First-principles data

HSE run on tetragonal Ca3BeN2O [P4/mmm] (remark: doubtful: it includes the strain energy of another functional's geometry) finished: formation energy per atom = -1.5 eV atom⁻¹